Simulation summary

W at the Cu/TaN coincidence phase boundary, (111) plane of Cu against the Ta-terminated (0001) plane of WC-type TaN, most stable site, one solute atom per 0.66 nm², matched at 4:3 surface cells, rotated by 30°, TaN strained by -0.6% and -0.6% | r2SCAN (remark: an idealized interface, with no sites tried inside the TaN) | closest W-Cu separation at the solute atom: 2.46 angstrom | closest W-Ta separation at the solute atom: 2.55 angstrom | net Bader charge of the W solute: 0.14 e | W solute Voronoi volume: 13.3 Å3